DFT results

formula	symmetry	theory	net magnetic moment μ [Bohr magnetons per atom]
Sc2OsSn	P21/m	r²SCAN+rVV10	0.00